Computed values

Compound; Case; Method; Remark; Result
aqueous Si(OSiH3)2Cl-OSiH3 + H3PO4 reaction (Si–O cleavage, SiO2 cluster model); 3 further explicit waters, etchant at 1 mol/L, associative path; LC-ωPBE-D3(BJ)/SMD//B3LYP-D4; this method missed its lab check; "free energy of activation ΔG_act (25 °C, max. rise from reactants or any prior minimum) 72.9 kJ mol⁻¹; per-bond log10 TST rate (rate in s⁻¹) for 1 M etchant at T = 25 °C 0.0"
SiO2/Si0.75Ge0.25(110) stack with the Si0.75Ge0.25 coherently strained to silicon; "Si atom (bonded to 4 Si at 2.34 to 2.35 Å; 2.6 Å from the defect's centre; 6.5 Å into the Si0.75Ge0.25 from the interface) at interstitial H (charge -1; 8.5 Å into the Si0.75Ge0.25 from the interface) in a stack"; r²SCAN ΔSCF on HSE06 geometries; "atoms' shifts narrowly missed their lab check; one small model of the interface; the frozen core made Si's shifts 12% too large in test molecules"; Si 2p core-level shift relative to the mean binding energy inside defect-free Si0.75Ge0.25 -0.58 eV